| compound | functional | remark | q_Hirshfeld(Pt) in the product [e] |
|---|---|---|---|
| Pt(CH3)2(CO)2 + HI → PtH(CH3)2I(CO)2 (gas phase, oxidative addition) | ωB97X-D3(BJ) | the path may end in a higher isomer of the product | 0.39 |